Q: What does r2SCAN give for a WB₂/GaN(0001) stack?
A: The specific interfacial energy is 1.26 J/m^2.

Q: What does r2SCAN give for a VIr/3C-SiC(001) stack?
A: The specific interfacial energy is 1.67 J/m^2.

Q: What does r2SCAN give for a Cd/InGaP₂(001) stack?
A: The specific interfacial energy is 0.52 J/m^2.

Q: What does r2SCAN give for a ZrW₂/Si(111) stack?
A: The specific interfacial energy is 0.01 J/m^2.

Task: estimate the r2SCAN result for a ZrRu₂/4H-SiC(0001̄) stack.
Answer: specific interfacial energy 0.88 J/m^2

Task: estimate the r2SCAN result for a Hf₅Sn₃/4H-SiC(0001̄) stack.
Answer: specific interfacial energy 1.58 J/m^2

Q: What does r2SCAN give for a MgAu/Si(001) stack?
A: The specific interfacial energy is 0.89 J/m^2.

Task: estimate the r2SCAN result for a VZn₃/ZnO(0001̄) stack.
Answer: specific interfacial energy 0.99 J/m^2